First-principles data

| Formula | Symmetry | Functional | Total magnetic moment per atom [μ_B/atom] |
|---|---|---|---|
| NiPt5Bi | P4/mmm | r²SCAN | 0.00 |